{"formula": "L12 HgTi3", "case": "(110)-oriented surface, outermost layer a half-occupied layer of TiHg, subsurface 2 Ti", "xc": "DFT-r2SCAN", "displacement of surface titanium atoms away from the middle of the slab [angstrom]": -0.26, "displacement of surface mercury atoms away from the middle of the slab [angstrom]": -0.13}
{"formula": "monoclinic RhSbAs", "sg": "P2_1/c", "case": "oxygen-for-arsenic substitution", "xc": "DFT-HSE06", "remark": "further charges may be stable", "E(-1/+1) - E_VBM [eV]": 0.26, "E_CBM - E(-1/+1) [eV]": 0.33}
{"formula": "gallium(III) nitride", "case": "sodium-for-gallium substitution", "xc": "DD-RSH-CAM", "E(0/+1) - E_VBM [eV]": 1.14, "E_CBM - E(0/+1) [eV]": 2.49, "E(-1/0) - E_VBM [eV]": 1.43, "E_CBM - E(-1/0) [eV]": 2.20, "E(-2/-1) - E_VBM [eV]": 1.79, "E_CBM - E(-2/-1) [eV]": 1.84}
{"formula": "monoclinic WBaTeO5F2", "sg": "P2_1/c", "case": "antimony-for-tellurium substitution, at the chemical potential limit most favorable to the defect", "xc": "r²SCAN with HSE06 band edges", "defect formation energy E^f for a mid-gap Fermi level [eV]": 0.73}
{"formula": "Cr3Si-type SnMo3", "case": "(111)-oriented surface, outermost layer a half-occupied layer of Mo, subsurface Sn", "xc": "DFT-r2SCAN", "displacement of surface molybdenum atoms away from the middle of the slab [angstrom]": -0.36}
{"formula": "zinc-blende GaAs", "sg": "F-43m", "case": "Si on As's site next to a vacancy of Ga", "xc": "DFT-r2SCAN", "remark": "Si_As–v_Ga can rearrange into a lower defect", "E(-3/-2) - E_VBM [eV]": 0.89}
{"formula": "magnesia", "case": "defect pair of a scandium-for-magnesium substitution and a boron-for-magnesium substitution", "xc": "DFT-HSE06", "remark": "B_Mg–Sc_Mg(-2) has rearranged away from the named sites; some electrons of B_Mg(-2) may be the host's own", "binding energy Eb for Fermi level at the conduction band minimum (positive = bound) [eV]": 1.52}
{"formula": "monoclinic hafnium dioxide", "case": "tungsten-for-hafnium substitution", "xc": "PBE0", "remark": "some electrons of W_Hf(-3) may be the host's own", "metastable E(-3/-2) - E_VBM [eV]": 5.68}
{"formula": "BaZrO3", "sg": "R-3c", "case": "interstitial O", "xc": "r²SCAN with HSE06 band edges", "remark": "further charges may be stable", "E(-2/0) - E_VBM [eV]": 2.53, "E_CBM - E(-2/0) [eV]": 2.17}
{"formula": "tetragonal Ga2SbSe4", "sg": "P4/nnc", "case": "fluorine-for-selenium substitution", "xc": "r²SCAN+rVV10 with HSE06 band edges", "E(-1/+1) - E_VBM [eV]": 1.55, "E_CBM - E(-1/+1) [eV]": 0.93}
{"formula": "orthorhombic ordered Mg0.5Cd0.5Te", "sg": "Pmc2_1", "case": "indium-for-cadmium substitution, at the chemical potential limit most favorable to the defect", "xc": "r²SCAN+rVV10 with HSE06 band edges", "formation energy E_f of the defect with charge +1 for a Fermi level at the top of the valence band [eV]": -1.01, "formation energy E_f of the defect with charge -1 for a Fermi level at the top of the valence band [eV]": 2.83}
{"formula": "orthorhombic ZrMnSr2S5", "sg": "Cmc2_1", "case": "(130)-oriented surface, outermost layer 2 S, subsurface S, from the bulk band edges", "xc": "DFT-HSE06", "ionisation energy [eV]": 6.1}